First-principles data

r²SCAN ΔSCF on r²SCAN+rVV10 geometries predicts that a surface Ni atom (bonded to H and 5 Si, and to Si of the adsorbate; 0.2 Å above the adsorbate-free surface's top heavy atom) beside intact adsorbed SiH3(NEt2) on bare (010) surface of NiSi (space group Pnma, b < a and b < c) (θ = 0.89 nm⁻²) (remark: its lab check passed, but had no case like this; the thin slab distorts; the surface is metastable, as it has a lower form) has a ΔE_B(Ni 2p3/2) relative to the substrate line of -0.45 eV, an initial-state part of BE(Ni 2p3/2) − BE(substrate Ni 2p3/2) of -0.26 eV and a final-state contribution to the Ni 2p3/2 core-level shift relative to the substrate peak of -0.19 eV.